Computed values

* amorphous ternary oxide containing indium and zinc in a mole ratio of 2 to 1, In atom (bonded to 5 O; 3.58 Å from the defect) at an O vacancy holding one H (charge +1; as H on metal; the missing O was bonded to 3 In; nearest metals In at 2.0 Å, In at 2.3 Å, In at 3.4 Å, In at 3.6 Å and In at 3.8 Å): HSE06 on r2SCAN geometries (remark: such values missed their lab check, which had only other elements; a learned potential made the glass) ¹¹⁵In quadrupolar coupling constant C_Q -172 MHz